Relaxed structures from a DFT study of interstitial H in amorphous In-Ge oxide (In:Ge = 5:1)

They can include metastable forms and reference structures, such as a clean host or a free molecule. Learned potentials proposed many of the starting structures, and made any amorphous part.

A periodic cell (Ge10HIn50O95, charge +1), relaxed in r2SCAN:
156
Lattice="12.6658 0 0 0 12.6658 0 0 0 12.6658" pbc="T T T"
Ge 8.279 4.99 0.068
O 9.148 6.504 0.106
O 0.065 0.768 0.158
In 3.168 2.355 0.187
O 3.505 5.21 0.156
O 7.087 9.37 0.194
Ge 8.772 9.813 0.151
O 9.987 1.314 0.449
O 4.74 8.015 0.446
O 8.776 11.564 0.389
O 2.88 0.191 0.552
In 10.835 12.052 0.555
O 6.602 5.274 0.689
In 0.284 8.704 0.834
O 11.621 6.973 1.011
O 2.415 9.508 1.058
O 6.359 12.452 1.089
In 11.6 2.329 1.181
O 8.723 3.727 1.211
O 9.828 9.289 1.424
O 4.767 2.19 1.495
In 6.78 2.606 1.474
O 12.304 10.866 1.477
O 2.046 3.426 1.58
Ge 2.919 4.987 1.811
In 6.09 8.852 1.918
In 1.138 12.392 1.857
In 4.521 0.175 2.028
In 9.663 7.299 2.033
In 12.325 5.608 2.423
O 1.722 6.13 2.377
In 7.974 12.031 2.424
O 4.635 10.462 2.527
O 12.196 3.595 2.643
Ge 2.999 9.813 2.656
O 7.85 1.396 2.847
O 7.627 7.419 2.805
O 12.372 0.971 2.947
In 6.187 5.694 2.879
O 0.217 8.608 2.946
O 4.187 4.722 2.979
O 4.926 7.416 2.956
O 10.064 11.788 2.977
O 10.275 5.607 3.079
O 2.621 0.958 3.17
O 6.888 3.775 3.319
In 9.005 3.97 3.332
In 11.337 10.013 3.286
O 1.957 11.048 3.308
In 1.196 2.513 3.393
O 7.218 10.201 3.359
O 5.436 0.092 3.968
O 10.211 8.277 3.978
O 3.028 8.745 4.047
In 10.406 0.688 4.344
In 1.334 7.417 4.285
In 8.279 8.792 4.527
O 9.794 2.602 4.595
O 12.622 5.897 4.611
In 6.779 1.671 4.664
Ge 4.443 7.406 4.666
In 5.518 10.737 4.669
H 12.537 11.929 4.893
O 1.919 3.531 5.041
O 5.638 5.944 4.995
O 12.293 10.996 5.047
O 8.307 0.032 5.145
In 3.451 0.599 5.093
In 3.927 4.364 5.124
O 8.722 5.144 5.162
In 10.603 6.279 5.167
O 3.06 6.416 5.181
O 4.683 2.296 5.312
In 1.881 10.551 5.449
O 5.339 8.671 5.482
O 3.835 11.245 5.698
O 1.021 8.751 5.946
O 1.65 12.617 6.04
O 9.6 10.278 6.052
O 11.186 0.603 6.264
O 8.03 7.78 6.282
O 6.86 10.57 6.307
In 0.532 4.243 6.404
In 7.174 5.786 6.434
Ge 8.337 11.487 6.408
O 7.264 2.604 6.48
In 9.248 3.438 6.501
O 11.115 4.435 6.506
O 10.974 7.282 6.966
In 11.321 11.351 7.04
O 4.635 4.417 7.122
In 5.197 2.397 7.426
In 6.351 8.726 7.388
O 6.13 0.369 7.638
In 1.221 7.581 7.619
O 0.74 2.648 7.863
O 8.584 5.073 7.895
O 0.482 5.727 7.852
O 3.317 7.656 7.887
In 9.628 8.468 7.884
O 8.929 12.121 7.95
In 1.897 0.219 8.103
O 3.371 1.707 8.148
O 6.236 6.685 8.14
In 11.605 1.686 8.209
O 9.635 2.282 8.192
In 10.994 5.601 8.334
In 7.863 1.288 8.457
O 12.553 12.315 8.53
In 4.318 5.926 8.555
O 7.967 9.241 8.675
O 10.81 10.1 8.697
O 5.335 9.608 9.027
O 3.167 11.405 8.971
In 5.31 11.762 9.011
O 1.148 9.02 9.105
O 6.321 2.564 9.237
In 3.262 9.208 9.307
In 2.271 2.954 9.456
O 2.757 4.978 9.455
O 11.21 3.943 9.572
O 9.864 6.886 9.644
In 7.798 5.806 9.657
In 9.296 11.298 9.935
In 12.389 10.106 10.15
O 1.661 0.997 10.325
O 11.652 1.614 10.384
O 5.722 4.848 10.441
O 7.173 11.249 10.352
O 8.54 0.81 10.482
In 6.962 9.151 10.538
Ge 5.664 3.102 10.751
O 3.722 7.303 10.79
O 4.929 0.011 10.872
Ge 0.053 0.329 11.012
O 3.947 2.759 11.004
Ge 12.218 4.183 10.97
O 12.5 5.938 10.964
O 6.929 7.162 10.96
O 8.511 4.307 11.129
O 11.106 11.77 11.079
In 9.749 2.377 11.202
In 2.041 5.852 11.197
O 9.171 9.456 11.163
O 0.947 11.421 11.241
In 2.984 12.005 11.178
O 1.22 3.694 11.26
O 3.455 9.913 11.302
In 10.825 7.149 11.539
O 11.868 8.902 11.726
In 6.846 0.115 11.768
O 6.651 2.34 12.012
In 5.285 6.297 11.96
O 11.165 3.721 12.298
Ge 3.247 8.487 12.302
O 1.73 7.568 12.375

A periodic cell (Ge10HIn50O95, charge +1), relaxed in HSE06:
156
Lattice="12.6658 0 0 0 12.6658 0 0 0 12.6658" pbc="T T T"
O 0.069 0.706 0.047
Ge 8.255 4.976 0.076
O 9.169 6.46 0.12
In 3.247 2.319 0.206
O 3.51 5.251 0.162
O 7.101 9.387 0.209
Ge 8.787 9.806 0.165
O 4.728 8.04 0.436
O 8.839 11.544 0.441
O 2.903 0.177 0.543
O 10.034 1.309 0.501
In 10.888 12.06 0.481
O 6.6 5.32 0.685
In 0.272 8.676 0.853
O 11.633 6.942 1.032
In 11.716 2.289 1.138
O 2.4 9.503 1.055
O 6.4 12.503 1.093
O 8.689 3.71 1.217
O 9.82 9.25 1.433
O 4.812 2.156 1.527
In 6.825 2.522 1.504
O 12.271 10.864 1.476
O 2.107 3.404 1.554
Ge 2.925 4.985 1.802
In 1.16 12.358 1.793
In 6.077 8.845 1.896
In 9.682 7.271 2.028
In 4.54 0.153 2.06
In 12.33 5.58 2.438
O 1.718 6.105 2.373
In 7.996 12 2.412
O 4.632 10.473 2.505
O 12.255 3.581 2.595
Ge 3.002 9.819 2.639
O 12.514 0.989 2.793
O 7.634 7.391 2.775
O 7.874 1.344 2.923
In 6.18 5.657 2.867
O 4.968 7.398 2.945
O 4.178 4.723 2.983
O 0.196 8.624 2.951
O 10.277 5.587 3.083
O 10.028 11.764 3.121
O 2.701 0.939 3.181
O 6.899 3.752 3.305
In 9.002 3.968 3.34
In 11.322 10.023 3.302
O 1.943 11.038 3.281
In 1.256 2.49 3.356
O 7.201 10.185 3.363
O 5.465 0.071 3.988
O 10.188 8.28 3.983
O 3.043 8.71 3.981
In 1.34 7.426 4.26
In 8.225 8.703 4.443
In 10.189 0.663 4.475
O 9.787 2.626 4.622
O 12.616 5.927 4.593
Ge 4.451 7.396 4.639
In 6.748 1.663 4.7
In 5.525 10.723 4.681
H 12.444 11.938 4.931
O 1.899 3.551 5.007
O 5.639 5.935 4.986
In 3.464 0.583 5.098
In 3.905 4.361 5.123
O 12.272 10.996 5.094
O 8.714 5.173 5.155
In 10.607 6.278 5.159
O 3.068 6.425 5.164
O 8.246 0.03 5.278
O 4.671 2.283 5.334
In 1.845 10.586 5.417
O 5.335 8.661 5.465
O 3.81 11.224 5.631
O 1.075 8.759 5.917
O 1.677 12.619 6.069
O 7.989 7.82 6.248
O 9.585 10.299 6.163
O 11.186 0.616 6.274
In 0.523 4.259 6.38
In 7.174 5.825 6.425
O 6.794 10.589 6.377
O 7.241 2.629 6.48
In 9.221 3.49 6.513
O 11.109 4.468 6.504
Ge 8.286 11.461 6.508
O 10.916 7.294 6.949
O 4.574 4.409 7.116
In 11.317 11.414 7.103
In 5.192 2.414 7.441
In 6.315 8.72 7.397
In 1.284 7.608 7.588
O 6.133 0.394 7.693
O 0.751 2.695 7.842
O 0.493 5.785 7.777
In 9.616 8.572 7.763
O 8.541 5.095 7.886
O 3.351 7.676 7.905
O 8.896 12.128 8.022
In 1.907 0.239 8.114
O 9.619 2.289 8.146
O 6.214 6.689 8.12
O 3.373 1.727 8.162
In 11.603 1.792 8.222
In 11.029 5.656 8.322
In 7.861 1.322 8.488
In 4.314 5.923 8.535
O 12.543 12.426 8.571
O 7.962 9.207 8.664
O 10.836 10.113 8.7
O 5.34 9.621 9.045
O 3.177 11.41 8.957
In 5.308 11.762 9.02
O 1.157 9.009 9.093
O 6.312 2.587 9.251
In 3.266 9.221 9.318
In 2.283 2.972 9.45
O 11.292 3.961 9.486
O 2.773 4.994 9.472
In 7.845 5.829 9.669
O 9.888 6.834 9.684
In 9.289 11.314 9.964
In 12.376 10.022 10.168
O 1.659 0.998 10.287
O 11.608 1.623 10.374
O 7.172 11.254 10.377
O 8.519 0.833 10.519
O 5.732 4.866 10.464
In 6.989 9.16 10.53
Ge 5.674 3.131 10.766
O 3.708 7.32 10.81
Ge 0.033 0.305 10.885
Ge 12.226 4.155 10.932
O 6.932 7.178 10.941
O 4.904 12.656 10.876
O 3.964 2.772 11.026
O 12.513 5.906 10.982
O 11.096 11.757 11.035
O 8.504 4.292 11.145
O 0.931 11.404 11.132
O 1.223 3.684 11.225
In 2.046 5.845 11.213
O 9.162 9.487 11.17
In 2.956 12.002 11.159
In 9.734 2.343 11.294
O 3.414 9.917 11.303
In 10.845 7.083 11.56
In 6.802 0.131 11.755
O 11.846 8.86 11.751
In 5.289 6.328 11.95
O 6.629 2.344 12.03
O 11.184 3.68 12.261
Ge 3.228 8.488 12.297
O 1.716 7.57 12.375

A periodic cell (Ge10HIn50O95, charge -1), relaxed in r2SCAN:
156
Lattice="12.6658 0 0 0 12.6658 0 0 0 12.6658" pbc="T T T"
Ge 8.34 4.943 0.086
O 3.514 5.312 0.133
O 9.156 6.477 0.104
In 10.96 12.02 0.13
O 0.083 0.775 0.154
In 3.21 2.127 0.239
Ge 8.805 9.777 0.211
O 7.109 9.371 0.257
O 9.993 1.239 0.448
O 4.79 8.044 0.408
O 8.89 11.519 0.374
O 6.64 5.177 0.688
O 2.959 12.527 0.703
In 0.243 8.72 0.776
O 11.594 6.977 0.93
O 2.393 9.428 1.111
In 11.569 2.297 1.163
O 8.802 3.684 1.231
O 6.49 12.258 1.2
O 12.274 10.88 1.36
O 4.829 2.003 1.498
In 6.767 2.669 1.522
O 2.137 3.393 1.514
O 9.836 9.25 1.507
Ge 2.95 4.974 1.762
In 1.114 12.353 1.887
In 9.659 7.242 2.043
In 6.08 8.902 1.969
In 4.623 12.659 2.048
In 12.306 5.619 2.34
O 1.719 6.067 2.376
O 12.261 3.601 2.537
O 4.569 10.442 2.608
In 8.101 12.047 2.586
Ge 2.919 9.813 2.716
O 7.633 7.418 2.793
O 12.415 1.015 2.945
O 7.807 1.438 2.885
O 4.239 4.706 2.913
In 6.248 5.714 2.874
O 4.951 7.401 2.925
O 0.133 8.568 2.876
O 2.625 0.951 3.084
O 10.261 5.516 3.058
O 10.071 11.793 3.132
In 1.27 2.534 3.317
O 6.924 3.81 3.325
In 11.303 10.029 3.258
In 9.064 3.786 3.398
O 1.827 10.995 3.353
O 7.14 10.186 3.468
O 10.174 8.194 3.999
O 3.022 8.638 3.986
O 5.373 0.037 4.051
In 1.288 7.441 4.238
In 10.919 0.54 4.501
O 12.569 5.902 4.54
In 8.254 8.765 4.543
Ge 4.391 7.406 4.618
In 6.782 1.581 4.72
O 9.968 2.445 4.68
In 5.355 10.7 4.809
O 1.983 3.62 4.914
O 12.037 11.151 4.909
In 3.449 0.66 5.008
O 5.611 5.957 4.953
In 3.982 4.374 5.082
O 8.657 5.061 5.149
In 10.498 6.277 5.139
O 8.14 12.58 5.13
O 3.035 6.391 5.172
O 4.729 2.321 5.33
O 5.283 8.642 5.496
In 1.45 10.87 5.547
O 3.579 11.273 5.71
O 0.974 8.81 5.817
O 1.628 0.393 5.934
O 9.388 10.164 6.046
In 0.448 4.425 6.09
O 7.945 7.71 6.292
Ge 8.192 11.433 6.425
O 7.318 2.506 6.514
In 9.268 3.434 6.547
O 11.033 4.603 6.508
In 7.045 5.674 6.454
O 6.654 10.589 6.491
O 11.171 0.543 6.623
O 11.002 7.328 6.899
In 11.33 11.153 6.915
H 0.249 2.788 6.982
O 4.851 4.464 7.079
In 6.293 8.688 7.439
In 5.245 2.395 7.464
In 1.331 7.728 7.494
O 0.651 5.815 7.629
O 6.108 0.371 7.739
O 0.63 11.103 7.711
O 3.422 7.702 7.841
In 9.539 8.376 7.786
O 8.39 4.96 7.872
In 2.066 0.039 7.95
O 8.813 12.05 7.951
O 3.389 1.767 8.186
In 11.668 1.915 8.249
O 6.219 6.71 8.203
O 9.643 2.365 8.327
In 11.271 5.744 8.333
In 7.915 1.262 8.484
In 4.317 5.921 8.533
O 10.793 9.959 8.571
O 7.983 9.218 8.748
O 0.863 1.32 9.121
O 5.359 9.562 9.149
O 3.304 11.431 9.101
In 5.436 11.728 9.152
O 6.39 2.554 9.275
O 11.643 3.909 9.294
O 1.22 8.725 9.307
O 2.799 4.913 9.432
In 3.288 9.174 9.36
O 9.85 6.811 9.544
In 2.527 2.86 9.721
In 7.796 5.75 9.651
In 9.236 10.999 9.791
In 12.488 10.174 9.932
O 5.833 4.841 10.448
O 8.484 0.761 10.508
O 11.539 1.554 10.515
O 7.218 11.124 10.473
In 6.942 9.048 10.635
Ge 5.845 3.106 10.821
O 12.361 6.011 10.79
O 3.73 7.285 10.783
O 10.96 11.528 10.784
O 0.961 11.739 10.837
Ge 0.42 0.778 10.936
Ge 12.196 4.242 10.919
O 6.975 7.084 11.027
O 5.043 12.63 11.034
O 8.561 4.269 11.133
In 2.007 5.903 11.107
O 4.159 2.879 11.184
O 2.139 1.337 11.252
In 9.642 2.299 11.281
O 1.201 3.841 11.261
O 9.196 9.17 11.282
In 3.078 11.942 11.297
O 3.33 9.862 11.36
In 10.724 7.332 11.455
O 11.978 8.971 11.605
In 6.995 0.027 11.899
In 5.295 6.25 11.977
O 6.817 2.321 12.085
O 11.134 3.715 12.206
O 1.716 7.503 12.407
Ge 3.228 8.427 12.364

A periodic cell (Ge10HIn50O95, charge -1), relaxed in HSE06:
156
Lattice="12.6658 0 0 0 12.6658 0 0 0 12.6658" pbc="T T T"
O 0.09 0.767 0.141
Ge 8.33 4.944 0.086
O 3.521 5.329 0.144
O 9.171 6.464 0.106
In 10.968 12.024 0.149
In 3.221 2.099 0.247
Ge 8.818 9.773 0.211
O 7.128 9.355 0.262
O 4.785 8.049 0.416
O 8.913 11.506 0.4
O 10.021 1.24 0.47
O 6.649 5.223 0.684
O 2.966 12.523 0.703
In 0.248 8.688 0.794
O 11.601 6.959 0.96
O 2.393 9.417 1.111
In 11.61 2.288 1.151
O 8.788 3.688 1.23
O 6.505 12.236 1.174
O 12.276 10.894 1.373
O 4.839 1.968 1.497
In 6.763 2.66 1.54
O 2.17 3.379 1.513
O 9.844 9.233 1.498
Ge 2.958 4.966 1.763
In 1.121 12.353 1.901
In 9.669 7.237 2.044
In 6.093 8.896 1.963
In 4.649 12.628 2.027
In 12.316 5.611 2.358
O 1.72 6.041 2.38
O 12.289 3.599 2.508
O 4.577 10.425 2.593
In 8.107 12.043 2.565
Ge 2.929 9.805 2.706
O 7.655 7.418 2.801
O 12.417 1.021 2.946
O 7.756 1.41 2.9
O 4.244 4.712 2.916
In 6.261 5.721 2.876
O 4.995 7.401 2.942
O 0.144 8.577 2.881
O 2.607 0.953 3.076
O 10.271 5.518 3.065
O 10.054 11.784 3.166
In 1.276 2.537 3.317
O 6.948 3.833 3.297
In 11.319 10.037 3.255
O 1.847 10.991 3.344
In 9.066 3.807 3.391
O 7.146 10.181 3.466
O 3.036 8.609 3.947
O 5.372 0.009 4.032
O 10.182 8.204 3.999
In 1.303 7.444 4.239
In 10.915 0.546 4.496
O 12.576 5.917 4.544
In 8.275 8.781 4.53
Ge 4.405 7.395 4.618
In 6.776 1.536 4.746
O 9.944 2.446 4.657
In 5.364 10.681 4.805
O 1.958 3.638 4.906
O 12.05 11.149 4.897
In 3.463 0.634 4.974
O 5.619 5.941 4.965
In 3.97 4.356 5.068
O 8.673 5.079 5.146
In 10.514 6.287 5.132
O 3.053 6.387 5.161
O 8.134 12.576 5.167
O 4.729 2.291 5.326
O 5.266 8.633 5.514
In 1.462 10.877 5.541
O 3.585 11.256 5.665
O 0.997 8.806 5.806
O 1.675 0.403 5.934
In 0.446 4.446 6.101
O 9.4 10.178 6.077
O 7.95 7.751 6.283
In 7.091 5.744 6.426
O 7.301 2.505 6.512
In 9.248 3.44 6.523
O 11.023 4.607 6.493
O 6.66 10.582 6.485
Ge 8.194 11.432 6.453
O 11.182 0.541 6.609
O 10.971 7.325 6.9
In 11.364 11.164 6.904
H 0.245 2.809 6.991
O 4.723 4.418 7.068
In 6.294 8.698 7.446
In 5.224 2.389 7.463
In 1.272 7.77 7.513
O 0.62 5.847 7.629
O 0.667 11.113 7.634
O 6.103 0.376 7.768
In 9.552 8.415 7.781
In 2.061 0.054 7.949
O 8.366 4.974 7.865
O 3.353 7.719 7.865
O 8.786 12.06 7.979
O 6.167 6.701 8.148
O 3.389 1.759 8.225
In 11.659 1.925 8.245
O 9.639 2.357 8.267
In 11.236 5.732 8.315
In 4.251 5.929 8.432
In 7.904 1.284 8.492
O 10.81 9.993 8.572
O 7.988 9.216 8.743
O 0.849 1.326 9.116
O 5.356 9.569 9.149
O 3.298 11.438 9.099
In 5.42 11.729 9.157
O 6.366 2.561 9.28
O 11.626 3.919 9.3
O 1.195 8.784 9.304
In 3.275 9.188 9.369
O 2.829 4.922 9.467
O 9.859 6.803 9.547
In 2.547 2.867 9.738
In 7.779 5.729 9.652
In 9.236 11.009 9.794
In 12.453 10.161 9.998
O 8.469 0.802 10.521
O 11.524 1.53 10.501
O 5.867 4.832 10.497
O 7.23 11.131 10.478
In 6.963 9.06 10.629
Ge 5.844 3.105 10.835
O 12.366 6.004 10.83
O 3.718 7.309 10.812
O 10.938 11.506 10.821
O 0.946 11.748 10.809
Ge 0.418 0.785 10.921
Ge 12.199 4.247 10.912
O 6.959 7.097 10.978
O 5.033 12.603 11.038
O 8.57 4.265 11.144
In 2.027 5.891 11.137
O 4.161 2.87 11.204
O 1.2 3.84 11.237
O 2.134 1.333 11.252
In 9.656 2.292 11.318
O 9.193 9.178 11.278
In 3.062 11.939 11.292
O 3.303 9.866 11.362
In 10.724 7.303 11.46
O 11.962 8.942 11.641
In 6.978 0.038 11.883
In 5.298 6.27 11.966
O 6.797 2.32 12.105
O 11.156 3.685 12.194
O 1.717 7.501 12.413
Ge 3.228 8.426 12.36

A periodic cell (Ge10HIn50O95, charge -1), relaxed in r2SCAN:
156
Lattice="12.6658 0 0 0 12.6658 0 0 0 12.6658" pbc="T T T"
O 0.023 0.878 0.125
Ge 8.366 4.935 0.084
O 9.22 6.453 0.117
In 3.282 2.308 0.195
O 11.626 4.242 0.194
O 3.572 5.248 0.165
O 7.181 9.361 0.249
Ge 8.866 9.815 0.195
O 4.788 8.055 0.438
O 2.919 0.188 0.538
O 8.851 11.567 0.477
In 10.818 12.287 0.501
O 6.683 5.193 0.714
In 0.292 8.768 0.79
O 11.679 7.017 0.974
O 2.438 9.59 0.987
O 6.371 12.332 1.084
In 11.203 2.438 1.226
O 8.858 3.71 1.28
O 9.915 9.2 1.416
O 12.237 10.923 1.437
O 4.878 2.149 1.493
In 6.877 2.6 1.496
O 2.142 3.408 1.54
In 1.144 12.354 1.685
Ge 2.986 4.973 1.806
In 6.142 8.822 1.945
In 4.593 0.143 2.101
In 12.342 5.328 2.058
In 9.754 7.225 2.066
O 10.777 0.743 2.365
O 1.675 6.001 2.359
O 4.633 10.449 2.522
In 7.937 11.909 2.485
Ge 2.992 9.813 2.619
O 12.257 3.369 2.775
O 7.724 7.363 2.79
H 0.4 0.87 2.916
O 7.823 1.293 2.864
In 6.306 5.671 2.912
O 5.021 7.351 2.944
O 0.311 8.655 2.886
O 4.258 4.705 2.963
O 10.445 5.502 3.054
O 2.914 0.976 3.209
O 1.962 11.084 3.211
In 1.4 2.444 3.328
In 11.406 10.002 3.305
O 6.986 3.745 3.355
In 9.104 3.944 3.441
O 7.107 10.094 3.435
O 9.667 11.193 3.517
O 3.044 8.622 3.887
O 10.325 8.144 4.013
O 5.52 0.009 4.055
In 1.317 7.36 4.204
In 10.206 0.501 4.361
In 8.488 8.937 4.519
Ge 4.439 7.373 4.625
In 6.833 1.646 4.719
O 9.641 2.49 4.741
In 5.43 10.643 4.721
O 0.054 5.817 4.777
O 2 3.482 5.023
O 5.68 5.908 5.005
O 12.217 10.919 5.022
In 3.553 0.58 5.146
In 3.972 4.34 5.112
O 3.078 6.363 5.123
O 8.833 5.175 5.191
In 10.717 6.275 5.181
O 8.209 0.011 5.279
O 4.789 2.296 5.342
In 1.633 10.719 5.325
O 5.252 8.618 5.537
O 3.684 11.166 5.631
O 1.111 8.734 5.854
O 1.688 0.119 6.032
O 8.035 7.826 6.235
O 9.485 10.179 6.168
O 10.99 0.508 6.313
In 0.574 4.287 6.338
In 7.246 5.846 6.41
O 6.728 10.585 6.419
Ge 8.252 11.424 6.485
O 7.311 2.566 6.581
In 9.275 3.447 6.609
O 11.144 4.39 6.664
In 11.394 11.207 6.897
O 11.031 7.26 7.027
O 4.613 4.415 7.124
In 6.355 8.695 7.398
In 5.173 2.422 7.474
In 1.2 7.609 7.543
O 6.019 0.375 7.657
O 0.685 2.727 7.847
O 8.562 5.058 7.914
O 0.557 5.716 7.895
O 3.301 7.624 7.893
In 9.636 8.443 7.889
In 11.681 1.515 8.037
O 8.809 12.083 8.002
In 1.982 0.18 8.088
O 6.263 6.666 8.148
O 3.334 1.766 8.153
In 7.812 1.266 8.373
O 9.687 2.28 8.377
In 11.133 5.591 8.45
O 12.656 12.159 8.4
In 4.337 5.926 8.537
O 7.965 9.16 8.72
O 10.794 10.111 8.666
O 1.153 9.057 9.041
O 3.225 11.401 8.982
O 5.347 9.562 9.053
In 5.377 11.704 9.059
O 6.346 2.598 9.246
In 3.262 9.2 9.27
In 2.193 2.981 9.446
O 2.818 4.962 9.473
In 7.808 5.8 9.679
O 9.886 6.872 9.653
In 9.298 11.305 9.94
O 11.058 4.072 10.011
In 12.42 10.21 10.067
O 11.768 1.593 10.171
O 1.713 1.016 10.32
O 8.442 0.737 10.369
O 7.165 11.18 10.427
O 5.747 4.86 10.469
In 9.763 2.404 10.646
In 6.991 9.117 10.595
Ge 5.69 3.111 10.768
O 3.779 7.317 10.797
O 4.962 0.026 10.879
O 12.567 6.088 10.871
Ge 0.091 0.402 11.023
O 3.971 2.774 11.006
O 6.977 7.142 11.019
O 11.119 11.819 11.037
O 8.505 4.295 11.127
Ge 12.264 4.381 11.235
In 2.114 5.904 11.164
O 9.233 9.456 11.195
In 3.018 12.013 11.167
O 1.24 3.774 11.265
O 3.463 9.917 11.261
O 0.965 11.476 11.26
In 10.831 7.26 11.532
O 11.96 8.959 11.644
In 6.877 0.13 11.785
O 6.67 2.34 12.028
In 5.335 6.287 12.009
Ge 3.285 8.513 12.296
O 1.791 7.561 12.418
O 9.97 1.563 12.52

A periodic cell (Ge10HIn50O95, charge -1), relaxed in HSE06:
156
Lattice="12.6658 0 0 0 12.6658 0 0 0 12.6658" pbc="T T T"
O 0.028 0.845 0.121
Ge 8.333 4.931 0.07
O 9.231 6.421 0.099
In 3.341 2.258 0.22
O 11.655 4.203 0.191
O 3.564 5.285 0.171
O 7.185 9.372 0.236
Ge 8.868 9.815 0.187
O 4.791 8.059 0.433
O 2.925 0.161 0.546
O 8.881 11.552 0.52
In 10.83 12.279 0.514
O 6.655 5.198 0.668
In 0.293 8.725 0.799
O 11.668 6.996 0.976
O 2.439 9.563 0.997
O 6.389 12.336 1.074
In 11.289 2.387 1.228
O 8.812 3.721 1.277
O 9.91 9.169 1.387
O 4.912 2.101 1.523
In 6.903 2.564 1.509
O 2.19 3.376 1.525
O 12.242 10.92 1.455
In 1.158 12.338 1.695
Ge 2.978 4.963 1.792
In 6.185 8.763 1.932
In 12.321 5.309 2.033
In 4.614 0.104 2.114
In 9.724 7.216 2.059
O 10.777 0.718 2.392
O 1.649 5.95 2.364
O 4.642 10.437 2.519
In 7.94 11.889 2.475
Ge 3.007 9.798 2.616
O 7.691 7.273 2.662
O 12.299 3.356 2.754
H 0.42 0.886 2.873
O 7.82 1.257 2.889
In 6.283 5.644 2.88
O 5.03 7.341 2.945
O 0.303 8.627 2.886
O 4.239 4.699 2.96
O 10.45 5.505 3.049
O 2.927 0.958 3.216
O 1.963 11.056 3.207
In 1.441 2.449 3.321
O 6.986 3.735 3.344
In 11.446 10.006 3.312
In 9.091 3.971 3.434
O 7.12 10.066 3.41
O 9.65 11.138 3.565
O 3.048 8.592 3.859
O 10.306 8.156 3.995
O 5.537 12.648 4.058
In 1.329 7.342 4.203
In 10.17 0.534 4.371
Ge 4.456 7.355 4.617
In 8.596 9.13 4.569
In 6.825 1.632 4.733
O 9.624 2.524 4.735
In 5.446 10.609 4.697
O 0.043 5.842 4.82
O 1.979 3.498 5.018
O 5.689 5.897 4.997
In 3.569 0.537 5.135
In 3.959 4.327 5.102
O 3.095 6.354 5.114
O 12.238 10.876 5.055
O 8.852 5.197 5.186
In 10.711 6.31 5.17
O 8.22 0.033 5.312
In 1.654 10.692 5.325
O 4.78 2.262 5.35
O 5.239 8.608 5.541
O 3.701 11.134 5.582
O 1.152 8.713 5.849
O 1.733 0.073 6.052
O 8.049 7.907 6.192
O 9.505 10.255 6.232
O 10.996 0.534 6.299
In 0.557 4.305 6.345
In 7.288 5.94 6.362
O 6.755 10.589 6.388
Ge 8.243 11.472 6.537
O 7.304 2.555 6.588
In 9.249 3.47 6.608
O 11.132 4.377 6.691
In 11.417 11.256 6.909
O 10.982 7.265 7.026
O 4.534 4.377 7.111
In 6.356 8.714 7.387
In 5.152 2.41 7.473
In 1.196 7.626 7.553
O 6.027 0.373 7.688
O 0.682 2.754 7.851
O 8.532 5.094 7.893
O 0.531 5.748 7.889
O 3.276 7.629 7.922
In 9.654 8.476 7.926
In 11.671 1.56 8.033
O 8.787 12.123 8.048
In 1.976 0.186 8.101
O 6.234 6.675 8.089
O 3.327 1.759 8.187
In 7.798 1.306 8.405
O 9.674 2.302 8.38
In 11.117 5.597 8.441
O 12.644 12.232 8.387
In 4.316 5.92 8.471
O 7.955 9.149 8.706
O 10.806 10.147 8.677
O 1.143 9.08 9.035
O 5.342 9.582 9.037
O 3.215 11.403 8.985
In 5.355 11.713 9.072
O 6.306 2.598 9.252
In 3.259 9.205 9.28
In 2.195 2.988 9.451
O 2.843 4.964 9.481
In 7.79 5.801 9.665
O 9.906 6.877 9.659
O 11.056 4.086 10.023
In 9.299 11.363 9.97
In 12.398 10.175 10.099
O 11.751 1.593 10.171
O 1.699 1.016 10.33
O 8.432 0.77 10.4
O 7.154 11.206 10.424
O 5.757 4.869 10.467
In 7.008 9.143 10.578
In 9.773 2.414 10.672
Ge 5.685 3.133 10.778
O 3.767 7.332 10.814
O 4.928 0.013 10.89
O 12.581 6.079 10.899
Ge 0.076 0.398 11.007
O 3.978 2.792 11.044
O 6.964 7.165 10.97
O 8.487 4.291 11.114
O 11.117 11.828 11.052
O 1.242 3.781 11.238
Ge 12.273 4.375 11.232
In 2.13 5.898 11.168
O 9.218 9.521 11.176
O 0.945 11.474 11.22
In 2.99 12 11.164
O 3.429 9.911 11.264
In 10.848 7.212 11.546
O 11.938 8.934 11.668
In 6.834 0.143 11.774
O 6.644 2.34 12.037
In 5.335 6.31 11.984
Ge 3.283 8.506 12.3
O 1.79 7.557 12.417
O 10.01 1.573 12.542
